Calculated properties

Within DFT-r2SCAN, Mg3CdTi4N8 (P1) is found to have a mh* (harmonic average over directions) of 0.958 m₀.

Within DFT-r2SCAN, Y2CuAgSe4 (Pm, no. 6) (+2.4% biaxial strain in the (001) plane) is found to have a mh* (harmonic average over directions) of 0.517 m₀, an energy relative to the unstrained structure of 8.747 meV/atom and a mean biaxial stress (tension positive) of 2.360 GPa.

Be2AlGaSi2P6 (P1, no. 1) was studied in DFT-r2SCAN, where its mh* (harmonic average over directions) equals 0.393 m₀.

YCoZn4 (F-43m, no. 216) (at 10 GPa) was studied in optPBE-vdW (remark: doubtful: the gap is so narrow that the bands may be inverted), where its mh* (harmonic average over directions) equals 0.178 m₀.